Computed values

BeAg2GeSe4 [#82] was studied in r²SCAN, where its E_f equals -0.41 eV atom⁻¹. Within r²SCAN, Hf5Ge3C [P63/mcm] is found to have a calculated energy band gap of 0.00 eV. Within r²SCAN, mercury zinc telluride (HgZnTe2) [#122] is found to have a bulk modulus of 45 GPa. K6Ta3Nb3O24B4 [#26] was studied in HSE06, where its calculated energy band gap equals 3.78 eV.